Calculated properties

Q: What does HSE12 give for tetragonal Nb4VIr5(110) surface in P4/mmm (8.0 Å slab) (remark: doubtful: it includes the strain energy of another functional's geometry)?
A: The surface energy is 3.26 J/m2.

Q: What does PET-OMAD-S (machine-learned potential) give for orthorhombic ordered Hf0.5Ti0.5S in Imm2?
A: The energy of mixing from TiS and HfS in the P-6m2 structure is 23.31 meV/atom.

Q: What does PBEsol give for a Ni-for-Co substitution (Ni_Co) in tetragonal UCoGa5 in P4/mmm (substitution level 1/4)?
A: The substitution energy is 0.01 eV.

Q: What does r2SCAN+SOC give for orthorhombic AgCu2GaS4 in Pmn21 (remark: doubtful: it includes the strain energy of another functional's geometry)?
A: The formation energy is -0.43 eV/atom.

Q: What does HISS give for a Nb-for-W substitution (Nb_W) in a sheet of WO2F2 (tungsten dioxydifluoride) (doped with 25% niobium)?
A: The calculated gap between filled and empty levels is 2.577 eV, the net spin moment of the cell is 1 μB and the largest spin moment on one atom is 0.506 μB.

Q: What does PBEsol give for a Hg-for-Al substitution (Hg_Al) in tetragonal IrAl2O6 in P42/mnm (substitution level 1/8)?
A: The substitution energy is 8.57 eV.

Q: What does PBEsol give for a (100) slab of tetragonal Rb2AgBiCl6 (rubidium silver bismuth chloride) in I4/m (14.6 Å slab)?
A: The ionization potential is 5.76 eV.

Q: What does PBEsol give for rhombohedral Ca2LaAg2Ge2 in R-3m?
A: The volume is 23.7 Å³/atom.